At the PBE level, GaAlO3 (Cm) ((001) in-plane biaxial strain of +0.5%) shows a maximum first-shell bond length around oxygen of 2.119 Å and a perpendicular strain ε⊥ along the (001) normal of -0.266 %.
At the PBEsol level, LiTiWO5 (Amm2) (uniaxial strain ∥ [001]: +1.5%) shows a maximum first-shell bond length around oxygen of 2.119 Å and a strain averaged over the two transverse directions of -0.398 %.